crystal	space group	case	theory	remark	result	experimental value
Ag$_{2}$CuZn$_{3}$	Cmmm, no. 65	(010) surface, 12.6 Å thick film	PET-OMat-S (machine-learned potential)	-	surface energy σ 0.9 J m⁻²	-
WIr2Ga	P4/mmm	(110) surface, 6.0 Å film	PBEsol	-	vacuum work function 4.9 eV	-
WTaAs$_{3}$	C2/m, no. 12	(100) surface, 5.5 Å thick film	HSE06	-	N(E) within ~0.2 eV of E$_{F}$ 0.539 states/eV per atom	-
Pt$_{4}$MgGa$_{5}$	Cm, no. 8	-	r2SCAN	-	ΔE$_{f}$ -0.7 eV/atom	-
Zr$_{2}$PtSi$_{2}$	P4/mbm, no. 127	Au-on-Pt substitution (AuPt), 1 in every 6 substituted	r2SCAN+SOC	-	N(E) within ~0.4 eV of E$_{F}$ 0.396 states/eV per atom	-
MgZn$_{4}$Se$_{4}$Te	Imm2, no. 44	(010) surface, 4.1 Å thick film	SG4	doubtful: it includes the strain energy of another functional's geometry	surface energy σ 0.3 J m⁻²	-
CuZrF$_{6}$ (copper(II) hexafluorozirconate)	C2/m, no. 12	-	HSE06	doubtful	theoretical E$_{gap}$ 4.4 eV	-
La$_{2}$NiAgZn	P2$_{1}$/m, no. 11	(010) surface, 4.5 Å thick film	r2SCAN	-	surface energy σ 1.0 J m⁻²	-
Ti$_{5}$NbCN$_{5}$	P3m1, no. 156	neutral C monovacancy (VC), periodic cell with 48 atoms	GAM	-	N(E) within ~0.4 eV of E$_{F}$ 0.415 states/eV per atom	-
Ti$_{8}$Co$_{6}$PdPt	P2/m, no. 10	-	MACE-MPA-0 (machine-learned potential)	-	polycrystalline shear modulus in the Voigt-Reuss-Hill approximation 17.32 GPa; Hill-averaged Young's modulus 50.13 GPa; max. Γ phonon freq. (computed cell) 299.0 cm^-1; Poisson's ratio ν$_{H}$ in the Hill approximation 0.447; polycrystalline longitudinal elastic wave velocity v$_{l}$ 4.846 km/s; speed of sound (shear waves, polycrystal) 1.500 km/s	-
Ga$_{4}$N$_{2}$PAs	Cm, no. 8	(010) surface, 3.5 Å thick film	r2SCAN+D4	doubtful: it includes the strain energy of another functional's geometry	surface energy σ 0.4 J m⁻²	-
kesterite Cu2ZnSnSe4	I-4	-	HSE06	doubtful	theoretical widest band gap in the vicinity of the Fermi level 0.876 eV	band gap 1.0 eV (tetragonal)
LaY$_{4}$Se$_{5}$	R$\bar{3}$m, no. 166	-	PET-OMAD-S (machine-learned potential)	without LO-TO splitting	highest-frequency Γ mode without LO–TO splitting 205 cm^-1	-
ZrMo$_{2}$O$_{8}$ (zirconium molybdate)	P$\bar{3}$m1, no. 164	-	HSE06+D3	-	a 5.866 Å	-
Nb$_{3}$Ir$_{4}$Zn	P4/mmm, no. 123	-	r2SCAN	-	a 2.890 Å; lattice constant c 14.68 Å; mass density 15.08 g/cc; ⟨d$_{NN}$⟩ 2.722 Å; shortest nearest-neighbor distance 2.641 Å	-
KPuCO$_{5}$	P6$_{3}$/mmc, no. 194	neutral O monovacancy (VO) (1-fold site), periodic cell with 48 atoms	PBEsol	-	total spin moment per cell 20 μ_B	-